Simulation summary

- native oxide of tungsten, modeled as amorphous WO3 with 4.1 OH per nm², reaction SiMe3(NMe2) → SiMe3* + NMe2* (SiMe3(NMe2) = (dimethylamino)trimethylsilane), 1.46 nm² surface unit cell: HSE06-D3(BJ)//r2SCAN+rVV10 (remark: r2SCAN+rVV10 missed its lab check on barriers; one patch of a glass that a learned potential made) activation barrier (from the adsorbed state) 0.71 eV, transition-state energy (relative to the separated reactants) 0.07 eV
- α-cristobalite SiO2(101) surface with a single-silanol density of 4.9 nm⁻², reaction O-Sn(NMe2)3* → O-SnH(NMe2)2* + MeN=CH2 (β-hydride elimination; following O-H* + Sn(NMe2)4 → O-Sn(NMe2)3* + HNMe2; the grafted Sn is bonded to one O of the surface), surface cell area 1.63 nm²: RPBE//r2SCAN+rVV10 (remark: not checked against measurements) activation barrier 2.23 eV
- amorphous HfO2 with 6.7 OH per nm², reaction HfCp2Cl2 → Hf(C5H5)2Cl* + Cl* (HfCp2Cl2 = dichlorobis(cyclopentadienyl)hafnium), 1.19 nm² cell: rev-vdW-DF2//r2SCAN+rVV10 (remark: r2SCAN+rVV10 missed its lab check on barriers; a lower path may exist; one patch of a glass that a learned potential made) activation barrier (from the adsorbed state) 0.67 eV, transition-state energy (relative to the separated reactants) -0.49 eV
- Si(111), with one H on each top Si atom, etch step (*Si)3Si(OH) + HF(g) → (*Si)2SiF(OH) + *SiH (HF breaking the Si-Si back bond), 1.15 nm² cell: r2SCAN+rVV10 (remark: this method missed its lab check on barriers) activation barrier (from the adsorbed state) 1.84 eV, transition-state energy (relative to the separated reactants) 1.40 eV, reverse barrier 1.96 eV
- HfF4(100), ligand transfer F* + HCl → Cl* + HF, which hands Cl to a top Hf atom (originally bonded to 6 F), 1.52 nm² cell: r2SCAN+rVV10 (remark: this method missed its lab check on barriers) activation barrier (from the adsorbed state) 0.59 eV, transition-state energy (relative to the separated reactants) -0.13 eV, reverse barrier (from the adsorbed products) 0.19 eV, overall barrier (largest rise from any state to a later one, desorption included) 0.96 eV
- clean Si(001)-2×1, with its top layer of Sb, reaction Ge (adatom) + Sb (top layer) → Ge (top layer) + Sb (adatom) (an adatom's exchange into the top layer), 2.36 nm² cell: r2SCAN+rVV10 (remark: not checked against measurements) activation barrier 0.84 eV, reverse barrier 0.65 eV
- Cu(100), with half a layer of Cl in fourfold hollows (c(2×2)), reaction BuSH → SBu* + H* (by S-H scission, on the surface's metal atoms; BuSH = butanethiol), 1.01 nm² surface unit cell: optB88-vdW//r2SCAN+rVV10 (remark: r2SCAN+rVV10 missed its lab check on barriers; other bonds change too) activation barrier (from the adsorbed state) 1.60 eV, transition-state energy (relative to the separated reactants) 1.06 eV
- amorphous Si2N2O with 1.7 × 10¹⁴ NH2/cm², 3.4 × 10¹⁴ OH/cm² and 3.4 × 10¹⁴ NH/cm², etch step (*N)(*O)2Si(NH2) + HF(g) + H2O(g) → (*N)(*O)2SiF + H2O(g) + NH3(g) (HF replacing NH2, with H2O as the proton's relay), reacting Si: initial d(Si-O) = 1.63, 1.64 Å, d(Si-N) = 1.71, 1.72 Å, 1.71 Å bond broken, 1.18 nm² supercell: RPBE//r2SCAN+rVV10 (remark: r2SCAN+rVV10 missed its lab check on barriers; its edge-sharing tetrahedra may be unusually reactive; one patch of a glass that a learned potential made; one site of one small amorphous model; the surface is metastable, as it has a lower form) activation barrier (from the adsorbed state) 0.73 eV, transition-state energy (relative to the separated reactants) -0.01 eV, reverse barrier (from the adsorbed products) 1.40 eV, overall barrier (largest rise from any state to a later one, desorption included) 0.73 eV
- otherwise clean AlN(10-10), reaction H* + H* → H2(g) (recombinative desorption) at two bonded surface atoms (Al-H and N-H), 1.23 nm² cell: RPBE//r2SCAN+rVV10 (remark: r2SCAN+rVV10 missed its lab check on barriers) activation barrier 1.82 eV, reverse barrier (from the adsorbed products) 0.46 eV
- β-Si3N4(0001) with 6.0 NH2 and 6.0 NH per nm², etch step (*N)2SnF2 + HCl(g) → (*N)SnClF2 + *NH (HCl breaking the Sn-N back bond; once the site has reacted with 1 HF; Sn in place of the reacting Si atom; the site also has a dative bond to *NH2), 1.50 nm² cell: rev-vdW-DF2//r2SCAN+rVV10 (remark: r2SCAN+rVV10 missed its lab check on barriers; a higher saddle may lie on the way; a lower adsorbed state, with the proton already passed, may exist; a proton is already shared or passed in the adsorbed state) activation barrier (from the adsorbed state) 2.86 eV
- clean (2×1)-reconstructed Si0.5Ge0.5(001) under −2.0% epitaxial strain, matched to Si, reaction BH3(g) → BH2* + H* (dissociative adsorption) at the two atoms of one dimer (bare Ge and bare Ge), surface cell area 2.36 nm²: r2SCAN+rVV10 (remark: this method missed its lab check on barriers; one random arrangement of the alloy) activation barrier (from the adsorbed state) 0.13 eV, transition-state energy (relative to the separated reactants) -1.33 eV, reverse barrier 0.10 eV
- clean (001) surface of germanium with 2×1 periodicity, reaction GeH4(g) → GeH3* + H* (dissociative adsorption; GeH3 goes to the Sn atom and H to the Ge atom) at neighbouring atoms of two dimers in one row (bare Ge and bare Sn), surface cell area 2.56 nm²: r2SCAN+rVV10 (remark: this method missed its lab check on barriers) activation barrier (from the adsorbed state) 0.71 eV, transition-state energy (relative to the separated reactants) 0.32 eV, reverse barrier 1.46 eV, overall barrier (largest rise from any state to a later one) 0.71 eV
- Ge(110) with a single hydrogen atom chemisorbed on each first-layer germanium atom, etch step (*Ge)(*GeH)2GeH + HF(g) + NH3(g) → (*Ge)(*GeH)2GeF + H2(g) + NH3(g) (HF replacing H, with NH3 as the proton's relay), 1.36 nm² supercell: rev-vdW-DF2//r2SCAN+rVV10 (remark: r2SCAN+rVV10 missed its lab check on barriers) activation barrier (from the adsorbed state) 1.30 eV, transition-state energy (relative to the separated reactants) 0.41 eV, reverse barrier (from the adsorbed products) 1.19 eV
- bare W(110), etch step O2(g) → 2 O (each on 3 W) (O2 breaking its O-O bond), 1.13 nm² cell: r2SCAN+rVV10 (remark: not checked against measurements; no saddle was found; the barrier from the intact adsorbed state is unknown) activation barrier (from the start of the path) 0.00 eV
- clean GaN(10-10) surface, etch step PF3(g) → F (on 1 Ga) + PF2 (on 1 Ga and 1 N) (PF3 breaking its P-F bond), 0.99 nm² supercell: rev-vdW-DF2//r2SCAN+rVV10 (remark: not checked against measurements; the path starts from an adduct; the saddle covers only a later part of the step) activation barrier (from the adsorbed state) 0.04 eV, transition-state energy (relative to the separated reactants) -0.45 eV, overall barrier (largest rise from any state to a later one) 0.04 eV
- clean TiN(100), reaction [C4H9S]* + Mo(PhEt)2 → [C4H9S]Mo(PhEt)* + PhEt (Mo(PhEt)2 = bis(ethylbenzene)molybdenum) at a full inhibitor layer of butanethiol (bound by BuSH → C4H9S* + ½ H2; 5.6 per nm²), 1.78 nm² surface unit cell: optB88-vdW//r2SCAN+rVV10 (remark: not checked against measurements; from a constrained structure, not a true saddle; its electronic state is in doubt; the reference layer relaxed to a lower form) activation barrier (from the adsorbed state) 6.30 eV